Compound & Case & Functional & Remark & Initial-state In 1s core-level binding energy shift relative to the In average in the defect-free film [eV] & Initial-state In 1s core-level binding energy shift relative to the same atom in the defect-free structure [eV] \\
\hline
low-density non-crystalline InGaZnO$_4$ (mass density 5.53 g/cm³) & In atom (bonded to 5 O; 3.63 Å from the defect) at interstitial H (charge +1; as a hydroxyl; nearest metals Zn at 2.5 Å, Ga at 2.5 Å, Zn at 2.5 Å, Ga at 2.7 Å and Zn at 3.0 Å) & r²SCAN & not checked against measurements; a learned potential made the glass; without the cell's charged background, about 0.2 eV higher per unit of positive charge; with the core hole its sign may differ & 0.50 & 0.11 \\